- cubic Hf3N4 (I-43d), Ni substituting for Hf, 1 in 12: LDA+U net spin moment of the cell 0.004 μB, largest spin moment on one atom 0.002 μB
- Mn2FeTaO6 (R3), neutral Fe vacancy, 40-atom cell: r2SCAN meta-GGA net spin moment of the cell 16 μB, largest spin moment on one atom 4.295 μB
- MgZn₃S₂Te₂ (P3m1), Cu on the Mg site (Cu_Mg) (next to 3 S and 1 Te), substituted fraction x = 1/6: DFT (PBEsol) (remark: doubtful) net spin moment of the cell 0.169 μB, largest spin moment on one atom 0.035 μB
- Ni₅Si (Cmmm), neutral Ni-site vacancy (V_Ni) (site 3 of 3), 36 atoms/cell: HSE06 hybrid DFT (remark: doubtful) net spin moment of the cell 18.08 μB
- CaAl₂O₄ (P2₁/m), Rh on the Ca site (Rh_Ca), substituted fraction x = 1/4: r²SCAN+rVV10 net spin moment of the cell 3 μB, largest spin moment on one atom 2.281 μB
- YSeF (P6̄m2), As on the Se site (As_Se), 5.56% As substitution: rMS-RPBEl net spin moment of the cell 0.999 μB, largest spin moment on one atom 0.271 μB
- RbYIn2Cl6 (R3), neutral Cl vacancy (site 1 of 2), 30-atom cell: r2SCAN meta-GGA net spin moment of the cell 1 μB, largest spin moment on one atom 0.149 μB
- delafossite AgInO₂ (R3̄m), Ru on the Ag site (Ru_Ag), substituted fraction x = 1/7: mTASK net spin moment of the cell 3.074 μB, largest spin moment on one atom 2.484 μB